Simulation summary

Hf1 S2 Sn1 Te2 (Cm, No. 8), point defect Sb_Te (site 3 of 3), 1 out of 12; HISS (remark: doubtful: the average over energy may be far from the value at the Fermi level itself, and can even change the other way); mean density of states in a window of roughly ±0.4 eV centred on EF 0.146 states/eV per atom
Ga2 In9 Sn1 (Pmmm, No. 47), neutral point defect Vac_In (site 6 of 6), 24-atom host supercell, chemical potentials taken from the elemental phases; r2SCAN+SOC (remark: doubtful: it includes the strain energy of another functional's geometry); formation energy E_f 0.0 eV
Ca1 Sr4 Te5 (I4/mmm, No. 139), neutral point defect Vac_Te (next to 6 Sr), 30-atom host supercell, chemical potentials taken from the elemental phases; r2SCAN+D3(BJ)-ATM (remark: doubtful: it includes the strain energy of another functional's geometry); formation energy E_f 4.8 eV
C2 Nb1 Ta1 (P1̄, No. 2); r2SCAN+D3(BJ)-ATM+SOC; mean density of states in a window of roughly ±0.4 eV centred on EF 0.328 states/eV per atom
Hf1 Si4 Ta2 W2 Zr3 (Pm, No. 6); BLYP (remark: doubtful: it includes the strain energy of another functional's geometry); E_f -0.5 eV atom⁻¹
Ca1 Y8 (110) (I4/mmm, No. 139), 7.5 Å thick; LDA; mean density of states in a window of roughly ±0.2 eV centred on EF 2.294 states/eV per atom
Al2 As3 Ga1 (100) (Pmn2₁, No. 31), 10.0 Å thick; GGA-PBEsol; surface energy γ 0.8 J m-2
C1 N1 Si2 Ti4 (P3̄m1, No. 164), neutral point defect Vac_N, 32-atom supercell; HSE06; mean density of states in a window of roughly ±0.4 eV centred on EF 0.363 states/eV per atom
Cu2 Ni1 Zn3 (P3̄m1, No. 164), point defect Pt_Cu (site 3 of 3), 1 out of 12; r2SCAN+SOC; mean density of states in a window of roughly ±0.4 eV centred on EF 0.347 states/eV per atom
Co2 Cu1 Te4 (I4₁/amd, No. 141), point defect P_Te, 1 out of 16; HISS; mean density of states in a window of roughly ±0.4 eV centred on EF 0.238 states/eV per atom
Br6 Ca1 Cs1 In1 (P312, No. 149), point defect Rb_Cs, 1 out of 6; HISS+SOC; computed widest band gap in the vicinity of the Fermi level 4.573 eV; computed gap between the highest occupied and lowest unoccupied levels 4.573 eV
Ca3 La1 Ni8 (R3m, No. 160), neutral point defect Vac_Ca (next to 3 Ca, 1 La and 12 Ni), 36-atom host supercell, chemical potentials taken from the elemental phases; r2SCAN+rVV10 (remark: doubtful: it includes the strain energy of another functional's geometry); formation energy E_f 0.9 eV
AuNiSb (F-43m), (110) surface, 10.6 Å film; MS-B86bl (remark: doubtful); mean density of states in a window of roughly ±0.2 eV centred on EF 0.624 states/eV per atom
Ba2 Br2 Cu3 O4 (Fmmm, No. 69), point defect Sb_Cu (site 1 of 2), 1 out of 9; SOGGA; mean density of states in a window of roughly ±0.4 eV centred on EF 0.185 states/eV per atom; near-EF spin polarization 21.46 %; total spin magnetic moment of the cell 1.705 μB; maximum atom-resolved spin moment 0.472 μB
Au3 Ga1 Sn1 (010) (P2₁/m, No. 11), 8.4 Å thick; HSE06 (remark: doubtful: it includes the strain energy of another functional's geometry); surface energy γ 0.7 J m-2
Al7 Co2 Fe2 (010) (C2/m, No. 12), 11.1 Å thick; MS1; total magnetic moment per atom 0.4 Bohr magnetons per atom
LaYSiO5 (Pc), Sb substituting for Si (site 1 of 2), 1 in 4; HISS; computed gap between the highest occupied and lowest unoccupied levels 2.288 eV; total spin magnetic moment of the cell 1 μB; maximum atom-resolved spin moment 0.219 μB
In8 S3 Se3 Te2 (Cm, No. 8); rVV10; E_f -0.5 eV atom⁻¹
Al1 C2 Sb1 Zr4 (112̄0) (P6̄m2, No. 187), 6.7 Å thick; SOGGA (remark: doubtful: it includes the strain energy of another functional's geometry); surface energy γ 2.1 J m-2
Ir9 Ni1 W2 (P4/mmm, No. 123), neutral point defect Ir_Ni, 48-atom host supercell, chemical potentials taken from the elemental phases; PET-OMat-S (machine-learned potential); formation energy E_f 0.1 eV
S4 Se2 Sn2 Ta1 (P1, No. 1), neutral point defect Vac_Se (next to 1 Sn and 2 Ta), 36-atom host supercell, chemical potentials taken from the elemental phases; r2SCAN+D3(BJ); formation energy E_f 1.8 eV
Ge3 Se3 Sn1 Te1 (010) (Cm, No. 8), 8.1 Å thick; GGA-PBEsol; surface energy γ 0.3 J m-2
Ba3 Si8 Sr1 (P3̄m1, No. 164); HSE06; computed bandgap energy 0.0 eV
delafossite cuprous aluminate (R3̄m, No. 166), point defect As_O, 1 out of 14; GGA-PBEsol; substitution energy E_sub 8.4 eV
Fe1 Sc1 Si1 (P4/nmm, No. 129), neutral point defect Vac_Si, 24-atom supercell; HSE06; mean density of states in a window of roughly ±0.4 eV centred on EF 0.425 states/eV per atom; near-EF spin polarization -11.81 %; total spin magnetic moment of the cell 11.88 μB; maximum atom-resolved spin moment 2.792 μB
Cl1 O3 Sc1 Sr2 (100) (P4/nmm, No. 129), 4.1 Å thick; r²SCAN; ionization energy 5.6 eV
Fe2 Pd8 Pt1 (C2/m, No. 12); GGA-PBEsol; total magnetic moment per atom 0.8 Bohr magnetons per atom
stibnite antimony sulfide, point defect As_S (2-fold site), 1 out of 24; LDA; total spin magnetic moment of the cell 1 μB; maximum atom-resolved spin moment 0.546 μB
C3 Si2 Ta1 (Cm, No. 8), point defect Sc_Ta (site 2 of 2), 1 out of 6; HSE06; mean density of states in a window of roughly ±0.4 eV centred on EF 0.156 states/eV per atom
Cr1 Ga6 La2 (110) (Fm3̄m, No. 225), 12.6 Å thick; r²SCAN (remark: not the ground state); surface energy γ 1.1 J m-2
As1 Au1 H1 La1 (P3m1, No. 156); r²SCAN; cell volume per atom 19 Å^3/atom
As5 Ga1 In7 P3 (P1, No. 1), neutral point defect Vac_As (site 3 of 5), 32-atom host supercell, chemical potentials taken from the elemental phases; GGA-PBEsol; formation energy E_f 2.3 eV